Computed values

Within r²SCAN, monoclinic OS$_{2}$Y$_{2}$ (No. 14) is found to have a strongest infrared line of 229 cm-1, a strongest infrared line's intensity of 524 km/mol, a total infrared intensity of 3621 km/mol and a highest polar longitudinal frequency of 502 cm-1.
Within r2SCAN+rVV10 and r2SCAN, BPS4 (I222) is found to have a strongest infrared line of 559 cm-1, a strongest infrared line's intensity of 1621 km/mol, a total infrared intensity of 2450 km/mol and a highest polar longitudinal frequency of 747 cm-1.
Within r²SCAN, mullite-type Al$_{5}$BO$_{9}$ is found to have a strongest infrared line of 1281 cm-1, a strongest infrared line's intensity of 1200 km/mol, a total infrared intensity of 11637 km/mol and a highest polar longitudinal frequency of 1440 cm-1.
Within r²SCAN, orthorhombic BiClO$_{2}$Sr (No. 63) is found to have a strongest infrared line of 325 cm-1, a strongest infrared line's intensity of 1245 km/mol, a total infrared intensity of 2763 km/mol and a highest polar longitudinal frequency of 597 cm-1.
Within r2SCAN+rVV10 and r2SCAN, hexagonal As$_{2}$BaSr (No. 189) is found to have a strongest infrared line of 112 cm-1, a strongest infrared line's intensity of 200 km/mol, a total infrared intensity of 628 km/mol and a highest polar longitudinal frequency of 183 cm-1.
trigonal GeO$_{6}$RhSb (No. 163) was studied in r²SCAN, where its strongest infrared line equals 569 cm-1, its strongest infrared line's intensity equals 2161 km/mol, its total infrared intensity equals 7039 km/mol and its highest polar longitudinal frequency equals 730 cm-1.
monoclinic CrO$_{7}$RbV$_{2}$ (No. 13) was studied in r2SCAN+U and HSE06, where its strongest infrared line equals 481 cm-1, its strongest infrared line's intensity equals 1924 km/mol, its total infrared intensity equals 9006 km/mol and its highest polar longitudinal frequency equals 1045 cm-1.
Within r²SCAN, orthorhombic Ag$_{2}$GeS$_{3}$ (No. 36) is found to have a strongest infrared line of 414 cm-1, a strongest infrared line's intensity of 351 km/mol, a total infrared intensity of 1532 km/mol and a highest polar longitudinal frequency of 438 cm-1.
trigonal Cd$_{2}$Sb$_{2}$Sr (No. 164) was studied in r2SCAN+rVV10 and r2SCAN, where its strongest infrared line equals 136 cm-1, its strongest infrared line's intensity equals 687 km/mol, its total infrared intensity equals 1059 km/mol and its highest polar longitudinal frequency equals 164 cm-1.
Rb3BiO3 (P213) was studied in r²SCAN, where its strongest infrared line equals 529 cm-1, its strongest infrared line's intensity equals 996 km/mol, its total infrared intensity equals 2274 km/mol and its highest polar longitudinal frequency equals 609 cm-1.
Within r²SCAN, orthorhombic AlLaO$_{3}$ (No. 74) is found to have a strongest infrared line of 426 cm-1, a strongest infrared line's intensity of 884 km/mol, a total infrared intensity of 4661 km/mol and a highest polar longitudinal frequency of 730 cm-1.
monoclinic AsCa$_{2}$NZn (No. 11) was studied in r²SCAN, where its strongest infrared line equals 606 cm-1, its strongest infrared line's intensity equals 1314 km/mol, its total infrared intensity equals 3745 km/mol and its highest polar longitudinal frequency equals 679 cm-1.